First-principles data

Q: What does PBEsol give for Al$_4$As$_3$Sb (space group R3m) (remark: doubtful)?
A: The static permittivity is 12.2.

Task: estimate the r2SCAN result for NaLi4NBr2 (space group R-3m).
Answer: static permittivity 8.9

Task: estimate the r2SCAN+D3(BJ) result for Cs$_2$Na$_2$HgP$_2$ (space group R$\bar{3}$m).
Answer: static permittivity 8.5

Q: What does r2SCAN+D3(BJ)-ATM give for LHO (space group C2/m)?
A: The static permittivity is 11.0.
Measurements on La2Hf2O7 (amorphous) find a static permittivity of 18 (approximate, MBD film on Si).

Task: estimate the PBEsol result for calcium zirconium trioxide (space group R3c).
Answer: static permittivity 22.9
As measured, CaZrO3 (perovskite, Pnma) has a static permittivity of 28 (ceramic, approximate).

Task: estimate the r2SCAN result for Ca$_2$Al$_3$GaTe$_8$ (space group Pm).
Answer: static permittivity 13.8

Task: estimate the PBEsol result for Ca3SSe2 (space group Immm).
Answer: static permittivity 12.1

Task: estimate the PBEsol result for Ba$_2$TaNbO$_7$ (space group Cm).
Answer: static permittivity 8.2